Formula; Case; Functional; Remark; Infrared intensity (per cell, field normal to the surface) [km/mol]
Ru(0001) with no preadsorbed species; "band of the C-C stretch of CH3 bonded to C (mixed with the rock of CH3 bonded to C; symmetric N-C stretch of CH bonded to two C and N; the 2nd highest in wavenumber of 4 such; one mode per cell) at the reacting site after the step SiH3(NiPr2) → SiH3* + NiPr2*, 1.0 nm² supercell"; r2SCAN+rVV10; "not checked against measurements; the product may have lower forms"; 1.9
bare silicon (001) surface with a 2×1 reconstruction; band of the symmetric stretch of H bonded to two Si (one mode per cell) at the reacting site after the step Si2H6(g) → Si2H5* + H* (at the two atoms of one dimer (bare Si and bare Si)), 2.4 nm² supercell; rev-vdW-DF2; "not checked against measurements; the product may have lower forms"; 12
α-cristobalite SiO2(101) slab bearing 4.9 single silanols (≡Si-OH) per square nanometer of surface; band of the Hf-Cl stretch of Cl bonded to Hf (2 modes per cell) at the reacting site after the step O-HfCl3* + H2Se → O-HfCl2(SeH)* + HCl (earlier: HfCl4 binds at O-H and loses Cl as HCl), 1.6 nm² supercell; rev-vdW-DF2; "not checked against measurements; the product may have lower forms; less sure, as it couples to atoms that were held"; 26
amorphous InGaZnO4 with 6.9 OH per nm²; "band of the bend of OH bonded to two Zn (the higher in wavenumber of 2 such; one mode per cell) at the reacting site after the step O-H* + O-WF5* → (O)2WF4* + HF (earlier: WF6 binds at O-H and loses F as HF), 1.2 nm² cell"; r2SCAN+rVV10; "not checked against measurements; one small patch, and a learned potential made the glass; the product may have lower forms"; 8.4